Formula & Space group & Method & Result \\
\hline
Ac$_{3}$K$_{4}$S$_{8}$U & R$\bar{3}$m & r2SCAN+rVV10 & abs(m$_{spin}$) on U (SOC) 2.48 Bohr magnetons \\
monoclinic PdPtF$_6$ & P2$_1$/c & r2SCAN & abs(m$_{spin}$) on Pd (SOC) 1.38 Bohr magnetons; net spin magnetisation including spin-orbit coupling 1.98 μB per formula unit \\
triclinic CrPuO$_4$(OH)$_2$ & P$\bar{1}$ & r2SCAN & abs(m$_{spin}$) on Cr (SOC) 2.16 Bohr magnetons; abs(m$_{spin}$) on Pu (SOC) 1.41 Bohr magnetons; net spin magnetisation including spin-orbit coupling 3.94 μB per formula unit \\
PuBr3·6H2O & P2/c & r2SCAN+rVV10 & abs(m$_{spin}$) on Pu (SOC) 4.34 Bohr magnetons; net spin magnetisation including spin-orbit coupling 4.85 μB per formula unit \\
rhombohedral PuMn$_2$ & R$\bar{3}$m & r2SCAN & abs(m$_{spin}$) on Pu (SOC) 4.86 Bohr magnetons; abs(m$_{spin}$) on Mn (SOC) 3.40 Bohr magnetons; net spin magnetisation including spin-orbit coupling 2.29 μB per formula unit \\
orthorhombic NiPdPtAl & Pmmm & r2SCAN & abs(m$_{spin}$) on Ni (SOC) 0.65 Bohr magnetons; net spin magnetisation including spin-orbit coupling 0.79 μB per formula unit \\
triclinic Ni$_8$RuPt$_2$ & P$\bar{1}$ & r2SCAN & abs(m$_{spin}$) on Ni (SOC) 0.86 Bohr magnetons; abs(m$_{spin}$) on Ru (SOC) 1.41 Bohr magnetons; abs(m$_{spin}$) on Pt (SOC) 0.39 Bohr magnetons; net spin magnetisation including spin-orbit coupling 8.53 μB per formula unit \\
Na2Sr3PaS6 & C2/m & r2SCAN+rVV10 & abs(m$_{spin}$) on Pa (SOC) 0.86 Bohr magnetons; net spin magnetisation including spin-orbit coupling 0.93 μB per formula unit \\
monoclinic Na$_2$U$_2$HfTe$_6$ & C2/m & r2SCAN+rVV10 & abs(m$_{spin}$) on U (SOC) 2.55 Bohr magnetons; abs(m$_{spin}$) on Hf (SOC) 0.17 Bohr magnetons; net spin magnetisation including spin-orbit coupling 5.78 μB per formula unit \\
KScPuCl6 & P-31c & r2SCAN+U & abs(m$_{spin}$) on Sc (SOC) 0.20 Bohr magnetons; abs(m$_{spin}$) on Pu (SOC) 5.14 Bohr magnetons; net spin magnetisation including spin-orbit coupling 5.86 μB per formula unit \\
NpCo2 & R3m & r2SCAN & abs(m$_{spin}$) on Np (SOC) 3.04 Bohr magnetons \\
rhombohedral KCo$_2$SbCl$_8$ & R$\bar{3}$ & r2SCAN+U+rVV10 & abs(m$_{spin}$) on Co (SOC) 2.54 Bohr magnetons \\